Computed values

Within r2SCAN, Ga at the bcc Mo Σ19 (116)[1$\bar{1}$0] symmetric tilt boundary (solute on the Mo site 1.9 Å away from the interface plane, boundary area of 0.61 nm² per solute atom) (remark: this method missed its lab check) is found to have an E$_{seg}$ relative to a substitutional site in bulk Mo (negative if bound) of -0.34 eV.

Ag at the coincidence interface of Mo(110) with Ru(0001) (one solute atom per 1.05 nm², matched at 15:16 surface cells, rotated by 24.7°, Ru strained by 3% and 0.9%) was studied in RPBE (remark: not checked against measurements; an idealized interface, with no sites tried inside the Ru), where its min E$_{seg}$ vs. substitutional solute in bulk Mo (E$_{seg}$ < 0: segregation favored) equals -0.62 eV.